[r2SCAN+rVV10] C₁₈H₃₄N₄O₆ in P1̄: first-neighbor distance r(H–N) = 1.02 Å, first-neighbor distance r(C–H) = 1.09 Å, first-neighbor distance r(C–O) = 1.24 Å
[r2SCAN meta-GGA] KSrF₄ in I4₁/amd: net spin moment = 0.17 Bohr magnetons per atom